Calculated properties

CaCd24Be7O32 (space group Cm) by hybrid DFT (HSE06) -> calculated Eg (with SOC) 1.89 eV, ρ 6.35 g/cm3, decomposition energy (negative if stable) 86 meV per atom